First-principles data

According to r2SCAN meta-GGA, Sc$_4$Mg$_3$Si$_2$ (space group #10) has a crystallographic density D$_x$ of 2.68 g/cm^3, an energy relative to competing phases of 128 meV/atom, an E$_{coh}$ per atom of 3.76 eV/atom and an electronic DOS g(E$_F$) of 0.49 per eV per atom.
At the r2SCAN meta-GGA level, BaSrRhTaO$_6$ (111) (space group #216) (remark: may be polar) shows a surface formation energy of 1.57 J m-2.
According to HSE06 hybrid DFT, Be$_2$Si$_3$CN$_4$ (space group #115) has a theoretical E$_g$ of 3.12 eV.
According to r2SCAN meta-GGA, YCu3Al4O12 (space group Im-3) has a formation energy per atom of -2.40 eV/atom.
According to r2SCAN+rVV10, 2H-VS$_2$ (space group #194) has a total magnetic moment per atom of 0.00 Bohr magnetons per atom.
At the r2SCAN meta-GGA level, GdNi$_4$Al (221) (space group #65) shows a surface formation energy of 1.96 J m-2.
According to a learned potential, on slabs that it relaxed and DFT didn't, ScZr2Pd2 (space group I4/mmm) has an average surface energy of the equilibrium crystal shape from slabs relaxed with a machine-learned potential rather than DFT of 1.84 J m-2, an area fraction of the dominant facet family in the Wulff shape (MLIP-relaxed slabs, no DFT relaxation) of 53 %, a flatness of the equilibrium crystal shape from slabs relaxed with a machine-learning potential rather than DFT of 1.06, an equilibrium crystal shape (ECS) elongation from MLFF-relaxed slabs without DFT relaxation of 1 and a sphericity of the equilibrium crystal shape from slabs relaxed with a machine-learning potential rather than DFT of 0.95.
At the r2SCAN meta-GGA level, the (010) surface of ZnAl2GeN4 (space group Pmn21) shows an ionization energy of 5.47 eV.
According to r2SCANh, Sr$_7$NiSn$_8$O$_{24}$ (space group #99) has a formation energy per atom of -2.33 eV/atom.
According to r2SCAN+rVV10, Ba$_4$MgTeO$_8$ (space group #65) has a theoretical E$_g$ of 2.95 eV.
At the r2SCAN meta-GGA level, Ni$_4$GaGe (space group #31) shows a mean atomic volume of 11.4 Å3/atom.
According to r2SCAN meta-GGA, Zr$_2$NbVSi$_2$ (001) (space group #115) has a surface formation energy of 2.17 J m-2.
According to HSE06 hybrid DFT, Se$_5$S (space group #5) has a theoretical lowest direct bandgap of 2.33 eV and a theoretical E$_g$^SOC of 2.08 eV.
According to r2SCAN meta-GGA, Zr3Ni2Si3 (space group Pnma) has a shear modulus G of 73 GPa and a Young modulus of 187 GPa.
According to the study of doping limits (r2SCAN+rVV10, against HSE06's band edges), Y$_2$Te$_3$ (space group #70) has an E$_{pin}$(p-type) − E$_{VBM}$ of 0.16 eV and an upper limit of the Fermi level under n-type doping, measured down from the CBM of -0.93 eV.
At the r2SCAN+rVV10 level, Cu$_3$SiTe$_4$ (space group #121) shows a total magnetic moment per atom of 0.00 Bohr magnetons per atom.
At the r2SCAN+rVV10 level, AgAlTe2 (space group P-4m2) shows a total magnetic moment per atom of 0.00 Bohr magnetons per atom.
According to r2SCAN, with faces that a learned potential relaxed and DFT didn't, Fe6GaTe2 (space group Cmcm) has an E$_f$ (5 nm NP, from slabs relaxed by MLIP, not DFT) of 0.158 eV/atom.
According to r2SCAN meta-GGA, Th$_2$CuAl$_2$Si$_3$ (01-12) (space group #156) has a surface formation energy of 1.17 J m-2.
At the r2SCAN meta-GGA level, LaF$_3$ (010) (space group #62) shows a surface formation energy of 0.60 J m-2.
At the r2SCAN+rVV10 level, Ag$_3$NbSe$_4$ (space group #215) shows a crystallographic density D$_x$ of 5.29 g/cm^3, an energy relative to competing phases of 23 meV/atom and an E$_{coh}$ per atom of 3.82 eV/atom.
At the HSE06 hybrid DFT level, SrSeO$_3$ (space group #11) shows a theoretical lowest direct bandgap of 5.11 eV.
According to r2SCAN meta-GGA, the (01-11) surface of Ca4Y7Bi4NbS8 (space group P3m1) has a r²SCAN adsorption energy E$_{ads}$ of molecularly adsorbed H$_2$ of -0.36 eV.
At the r2SCAN meta-GGA level, Rb$_3$Ac$_2$AuS$_4$ (space group #166) shows a formation energy per atom of -1.79 eV/atom.
At the r2SCAN meta-GGA level, the (102) surface of MnFe3N4 (space group P-4m2) shows a surface formation energy of 1.42 J m-2.
According to r2SCAN meta-GGA, MnNi$_3$Sn$_2$ (space group #164) has a mean atomic volume of 14.3 Å3/atom.
According to r2SCAN meta-GGA, cubic Laves phase SrIr$_2$ has a total magnetic moment per atom of 0.16 Bohr magnetons per atom.
According to r2SCAN meta-GGA, the (20-1) surface of Mg2RuSi2 (space group C2/m) has a workfunction of 3.51 eV.
According to the study of a defect (r2SCAN+rVV10, against HSE06's band edges), substitutional carbon on the nitrogen site in wurtzite BN has a ΔH$_f$ of the defect at E$_F$ = E$_{VBM}$ + E$_g$/2 in its most favorable growth limit of 0.22 eV.
According to r2SCAN meta-GGA, CsBaPd$_6$Si$_2$ (space group #191) has a total magnetic moment per atom of 0.00 Bohr magnetons per atom.
According to r2SCAN meta-GGA, the (110) surface of Hf7Mo9Si8 (space group Pm) has a surface formation energy of 2.22 J m-2.
At the r2SCAN+rVV10 level, KGaTe2 (space group Fdd2) shows a theoretical E$_g$ of 1.91 eV.